Calculated properties

GGA-PBEsol gives interstitial N at the coincidence interface of tetragonal MoSi2(110) with N-terminated WC-type TaN(0001) (one solute atom per 0.71 nm², matched at 4:9 surface cells, rotated by 0.1°, TaN strained by 2.8% and 2.5%) (remark: not checked against measurements; an idealized interface, with no sites tried inside the TaN) an E_seg at the most stable site, relative to a bulk MoSi2 interstitial site (negative = bound) of -3.34 eV. r²SCAN gives interstitial F at the coincidence interface of tetragonal MoSi2(110) with Si-terminated 3C-SiC(111) (one solute atom per 0.71 nm², matched at 4:9 surface cells, rotated by 0.1°, SiC strained by -2% and -2.3%) (remark: not checked against measurements; an idealized interface, with no sites tried inside the SiC) an E_seg at the most stable site, relative to a bulk MoSi2 interstitial site (negative = bound) of -4.80 eV.